Simulation summary

When CH2CHOH adsorbed on W(110) is calculated with rev-vdW-DF2, the zero-point energy change on adsorption is -0.03 eV, the net Bader charge on the adsorbate is -0.81 e, the work function change on adsorption (one adsorbate per 1.14 nm²) is -0.59 eV and the highest harmonic wavenumber of the adsorbate is 3520 cm-1. When an O atom (bonded to 2 In and 1 Ga; 2.99 Å from the defect) at interstitial H (charge -1; as H on metal; nearest metals Ga at 1.6 Å, Ga at 2.1 Å, Ga at 3.1 Å, In at 3.2 Å and In at 3.2 Å) in non-crystalline In–Ga–Zn oxide with [In]:[Ga]:[Zn] = 3:1:1 is calculated with r²SCAN (remark: not checked against measurements; a learned potential made the glass; usually not the lowest form at this charge; without the cell's charged background, about 0.2 eV higher per unit of positive charge; with the core hole its sign may differ), the initial-state O 1s binding-energy shift (relative to its element's mean in the defect-free film) is -0.58 eV and the initial-state O 1s binding-energy shift (relative to the same atom without the defect) is -0.22 eV. When a short-circuited Al(111)/wurtzite AlN(0001)/Al(111) capacitor (8 cation planes thick, fcc Al strained to fit the film, abrupt single-domain model, at the interface that the polarization points toward) is calculated with r2SCAN+rVV10 (remark: not checked against measurements; an electrode reconstructed), the distance from the film's outermost cations to the electrode's first plane is 2.59 Å, the buckling of the electrode's first plane is 0.16 Å, the Bader charge of the nearer half of the electrode is -3.34 e/nm², the mean Bader charge of the film's outermost N is -2.41 e and the greatest height of the film's N beyond its outermost cations is -0.59 Å. We ran ωB97X-D3(BJ) on gaseous CoH2F⁻ (quartet, anion of: fluorodihydridocobalt) (remark: a structure keeps a stray imaginary mode) and found that its Co-H distance (center to ligand) is 1.663 Å, its Co-F distance is 1.869 Å, its F-Co-H angle is 118 degrees and its H-Co-H angle is 123 degrees. When gaseous NiS (name: nickel monosulfide) is calculated with r2SCAN-D4//ωB97X-D3(BJ) (remark: not checked against measurements; the double hybrid and the other functionals disagree; an electronic state is unsure; not a one-electron transition, so may not be a spectrum's first strong band), the vertical electron affinity is 1.62 eV. When silicon in place of an tungsten atom in amorphous WN (averaged over sites) is calculated with r²SCAN (remark: not checked against measurements; a learned potential made the glass), the substitution energy (against bulk Si and bulk W) is 0.37 eV. When a Ge-for-Ga substitution in zinc blende GaAs [F$\bar{4}$3m] (charge state +1, free-carrier scattering neglected, defect concentration 1 × 10²⁰ cm⁻³, T = 300 K, RTA) is calculated with HSE06 (partly with r2SCAN force constants) + T-matrix and Boltzmann transport (remark: the same calculation in r2SCAN missed its lab check on dopants that give free carriers; the defect's scattering is probably a little low), the phonon frequency (below which 50% of the heat is carried) is 1.8 THz and the phonon mean free path (below which 50% of the heat is carried) is 220 nm. When F on O's site next to a vacancy of O in cubic Sc2O3 [Ia-3] (in its lowest form at each charge) is calculated with HSE (remark: not checked against measurements), the change in formation energy at a hydrostatic volume change of -1.5% (charge +1, Fermi level at the valence band top) is 18 meV, the change in formation energy at a hydrostatic volume change of +1.5% (charge +1, Fermi level at the valence band top) is -25 meV, the change in formation energy at -2% biaxial strain in the (001) plane in the most favourable orientation (charge +1, Fermi level at the valence band top) is 38 meV, the change in formation energy at +2% biaxial strain in the (001) plane in the most favourable orientation (charge +1, Fermi level at the valence band top) is 16 meV, the change in formation energy at -1% strain under uniaxial stress along [110] in the most favourable orientation (charge +1, Fermi level at the valence band top) is 8 meV and the change in formation energy at +1% strain under uniaxial stress along [110] in the most favourable orientation (charge +1, Fermi level at the valence band top) is -6 meV. When gaseous AlC14H33O4Si, the monomer of Al2(C12H27O4Si)2(Me)4 (C12H27O4Si has SMILES CC(C)(C)O[Si]([O-])(OC(C)(C)C)OC(C)(C)C) (from the crystal with space group Pnn2, 2 formula units per primitive cell) is calculated with rev-vdW-DF2, the dipole moment is 3.70 D. We ran RPBE//rev-vdW-DF2 on the reaction Ti(N(CH3)2)2Cp(NH)* → Ti(N(CH3)2)Cp(NH)* + N(CH3)2* on N/Ti-terminated TiN(100) and found that its activation barrier from the adsorbed reactant is 0.25 eV. When an In atom (bonded to 5 O; to 6 O without the defect; 2.66 Å from the defect) at an O vacancy holding one H (charge -1; as H on metal; the missing O was bonded to 2 In, 1 Ga and 1 Zn; nearest metals In at 1.9 Å, Ga at 1.9 Å, Zn at 2.0 Å, In at 2.7 Å and Ga at 3.6 Å) in a-InGaZnO$_4$ obtained at a quenching rate of 270 K ps⁻¹ is calculated with r²SCAN (remark: not checked against measurements; a learned potential made the glass; it may ionize in a larger cell; metals trap two of the electrons, and in HSE06 such forms are almost never as stable as charge +1; without the cell's charged background, about 0.2 eV higher per unit of positive charge; with the core hole its sign may differ), the initial-state In 1s binding-energy shift (relative to its element's mean in the defect-free film) is 0.56 eV and the initial-state In 1s binding-energy shift (relative to the same atom without the defect) is 0.21 eV. We ran r2SCAN+rVV10 on initially bare Cu(111), after adsorbing 13.7 N per nm² (0.66 nm² cell) (remark: a rebuilt layer, which a real surface needn't reach) and found that its number of broken back bonds in the cell is 41. When an N atom (bonded to H, N and C; donating an H bond to O) of intact adsorbed benzotriazole on OH-terminated amorphous HfO$_2$ (6.7 OH nm⁻²) (at a coverage of 0.84/nm²) is calculated with r2SCAN+rVV10 (remark: one small patch, and a learned potential made the glass), the bond length N-H is 1.06 Å, the bond length N-N is 1.33 Å, the bond length N-C is 1.36 Å, the hydrogen-bond length from H to its acceptor (donated to O) is 1.62 Å and the height above the adsorbate-free surface's top heavy atom is -0.2 Å. We ran HSE06 on r2SCAN geometries on an O atom (bonded to 2 Ga; 3.89 Å from the defect) at an O vacancy (charge +2; the missing O was bonded to 1 Ga and 2 Zn; nearest metals Ga at 1.8 Å, Zn at 2.6 Å, Zn at 3.0 Å, Zn at 3.3 Å and Zn at 3.5 Å) in non-crystalline In–Ga–Zn oxide with [In]:[Ga]:[Zn] = 1:3:6 (remark: such values missed their lab check; a learned potential made the glass; includes a lasting rearrangement of the glass) and found that its quadrupole coupling C_Q of ¹⁷O is -5.46 MHz. We ran HSE on the Mo interstitial in zinc blende InP [F$\bar{4}$3m] (remark: a lower state may be missing; a further charge may be stable; this method missed its lab check) and found that its lowest stable charge is 0.00 e. We ran r²SCAN on an O atom (bonded to 1 In, 1 Ga and 2 Zn; 3.91 Å from the defect) at an O vacancy holding two H (charge 0; as two H on metals; the missing O was bonded to 4 In; nearest metals In at 1.9 Å, In at 2.2 Å, In at 2.4 Å, In at 2.4 Å and Ga at 3.4 Å) in amorphous In-Ga-Zn oxide (In:Ga:Zn = 3:1:2) (remark: such values missed their lab check; a learned potential made the glass) and found that its quadrupole coupling C_Q of ¹⁷O is -2.55 MHz and its field-gradient asymmetry η is 0.09. When interstitial C at the asymmetric 40.5° grain boundary (5 -14 3)/(-5 -13 6) (Σ23) in bcc Mo (site ranked 69 of 82 from the most stable by a learned potential, 0.66 solute atoms per nm²) is calculated with r²SCAN, the shortest C-Mo distance is 1.94 Å, the Bader charge of the C solute is -1.55 e and the Voronoi volume of the C solute is 9.3 Å³. We ran r2SCAN with semicore states on a Zn atom (bonded to 4 O at 1.98 to 2.09 Å) in amorphous In-Ga-Zn oxide (In:Ga:Zn = 2:2:1) (defect-free, quenched sample 8) (remark: such values missed their lab check; a learned potential made the glass) and found that its quadrupole coupling C_Q of ⁶⁷Zn is 17.1 MHz. When the gas-phase dissociative ionization e⁻ + SOF → SF⁺ + O + 2 e⁻ is calculated with B2GP-PLYP-D3(BJ)//ωB97X-D3(BJ) (remark: not checked against measurements), the thermochemical threshold energy at 0 K is 15.35 eV. We ran harmonic transition-state theory on rev-vdW-DF2 on the reaction acac* + CH3OH* → Hacac* + CH3O* on Ru(10-15) (Hacac: acetylacetone (enol), acac: acetylacetonate) (remark: this method missed its lab check on barriers; a lower minimum lies just before the saddle) and found that its log10 of the forward rate constant in s⁻¹ (200 °C, per site at unit coverages) is 9.8, its log10 of the forward rate constant in s⁻¹ (300 °C, per site at unit coverages) is 10.2 and its log10 of the forward rate constant in s⁻¹ (400 °C, per site at unit coverages) is 10.4. When SiOCH$_3$/TaSi$_2$(10$\bar{1}$2) (Si-terminated) is calculated with r2SCAN+rVV10//rev-vdW-DF2 (remark: the same calculation in rev-vdW-DF2 missed its lab check), the formation energy (against CH4(g), H2O(g), SiH4(g) and H2(g)) is -0.32 eV. When gaseous PtS2 (name: platinum disulfide) is calculated with ωB97X-D3(BJ), the harmonic wavenumber (mode 1 of 3 in ascending order) is 49 cm-1, the harmonic wavenumber (mode 2 of 3 in ascending order) is 468 cm-1 and the harmonic wavenumber (mode 3 of 3 in ascending order) is 494 cm-1. When F at a substitutional site in cubic Au [Fm$\bar{3}$m] is calculated with r²SCAN (remark: not checked against measurements), the formation energy relative to that of F's most stable site is 0.00 eV. We ran binary-encounter-Bethe (BEB) theory on Hartree-Fock orbitals with an ωB97M-V threshold on gaseous MoOBr3 (name: tribromooxomolybdenum) (remark: not checked against measurements; its ionization threshold is unsure; Hartree-Fock's electronic state may differ from DFT's) and found that its total electron-impact ionization cross section at 70 eV is 15.9 Å², its total electron-impact ionization cross section at 100 eV is 15.3 Å², its total electron-impact ionization cross section at 200 eV is 11.9 Å², its total electron-impact ionization cross section at 500 eV is 6.95 Å² and its total electron-impact ionization cross section at 1000 eV is 4.20 Å². When wz-AlN:Be,Zr with 4.17% Be and 4.17% Zr as percentages of all cation sites (zero stress, one Al$_{44}$Be$_2$Zr$_2$N$_{48}$ special quasirandom structure (SQS), single-domain) is calculated with DFT-LDA (remark: not checked against measurements), the piezoelectric constant e33 is 1.82 C/m², the piezoelectric constant e31 is -0.67 C/m², the piezoelectric constant e15 is -0.35 C/m² and the piezoelectric constant e31,f of a clamped film is -1.32 C/m². When the aqueous cleavage of the Si-O bond of Si(OH)3-OAs(OH)2 (a cluster model of arsenic-doped oxide) by water (helped by H3PO4) (extra explicit waters: 3, etchant: 1 M, mechanism: associative, path: alternative to the lowest found) is calculated with LC-ωPBE-D3(BJ)/SMD//B3LYP-D4 (remark: this method missed its lab check), the Gibbs energy barrier at 25 °C (largest rise from the reactants or any minimum reached first) is 79.1 kJ/mol. We ran r²SCAN on a free-standing [0001] nanowire (d = 0.56 nm) of hexagonal Pd$_2$Si [P$\bar{6}$2m] (6 atoms per unit cell, composition Pd$_4$Si$_2$, T = 300 K, transport along the wire axis) (remark: not checked against measurements; partly reconstructed from the ideal cut) and found that its ballistic conductance is 4.22 G₀, its ballistic conductance per cross-sectional area is 1.35 ×10¹⁵ S/m², its ratio to the bulk's ballistic conductance per area is 2.88 and its ratio to the bulk's conductivity (at the same constant relaxation time) is 4.20. We ran PBE0-D3(BJ)//ωB97X-D3(BJ) on PO$_2$⁻ formation by electron attachment to gas-phase PO$_2$Br with loss of a neutral bromine atom (remark: not checked against measurements) and found that its thermochemical threshold energy at 0 K is -0.37 eV. When CsCl-type LuPd ((111)-oriented single crystal, current direction [10$\bar{1}$], completely diffuse boundary scattering at the surfaces) is calculated with r2SCAN + a Boltzmann size-effect model (remark: not checked against measurements; its bulk resistivity comes from a calculation that missed its lab check), the thin-film resistivity at 295 K (5 nm thick) is 17.8 μΩ cm, the thin-film resistivity at 295 K (10 nm thick) is 12.7 μΩ cm and the thin-film resistivity at 295 K (20 nm thick) is 10.1 μΩ cm. We ran r2SCAN-D4//ωB97X-D3(BJ) on gaseous Se(SiMe3)⁺ (triplet, cation of: (trimethylsilyl)selenium) (remark: the singlet is spin-contaminated, so the true gap is probably about twice this) and found that its electronic energy of the singlet relative to the triplet is 0.33 eV. When the H interstitial in orthorhombic GeAsSe [Pnna] is calculated with r2SCAN+rVV10, the Bader charge of the H atom (defect charge +1) is -0.17 e and the Bader charge of the H atom (defect charge -1) is -0.26 e. When the reaction O-H* + SiMe3(NMe2) → O-SiMe3* + HNMe2 (SiMe3(NMe2) = (dimethylamino)trimethylsilane) on (0001) surface of β-Si$_3$N$_4$ with 6.0 OH and 6.0 NH groups per square nanometre (10 Pa gas pressure, 1.50 nm² cell) is calculated with transition-state theory on rev-vdW-DF2//r2SCAN+rVV10 (remark: this method missed its lab check on sticking probabilities; a higher saddle may lie on the way; the saddle covers only part of the step; the slab has a lower form), the Arrhenius activation energy of the reaction from the adsorbed state (250 °C) is 0.79 eV, the log10 of the rate constant of the reaction from the adsorbed state in s⁻¹ (250 °C) is 3.1, the log10 of the reverse rate constant in s⁻¹ (250 °C) is -0.9 and the log10 of the reaction probability per collision (250 °C) is -6.5.